First-principles data

Calculations on interstitial O near the interface of SiO2 on the polar faces of 4H-SiC (0.3 Å into the 4H-SiC from interface 1, the Si face, (0001), of 4H-SiC against SiO2, bonded to 1 C + 1 Si at charge 0, bonded to 2 Si at charge -2) with HSE06 (remark: one site in one model; a metastable level; its rebonding leaves an atom further out short of a bond; the defect moves or rebonds away from this site; its depth differs with its charge; this method missed its lab check; includes rebonding) yield an optical charge-transition level from charge -1 to -2, relative to the 4H-SiC VBM of 2.52 eV, a relaxation energy after the vertical transition from charge -1 to -2 of 1.12 eV and a ΔQ (-1/-2) of 13.3 amu^½ Å.